compound & symmetry & case & functional & result \\
\hline
Mg4HgS5 & R3m & - & r²SCAN & mass per unit volume 3.26 g cm⁻³; energy above the lowest-energy combination of other phases 38 meV atom⁻¹; cohesion energy 3.56 eV atom⁻¹ \\
Pt2TiO6 & Pnn2 & (310) slab & r²SCAN & E_vac − EF 6.65 eV \\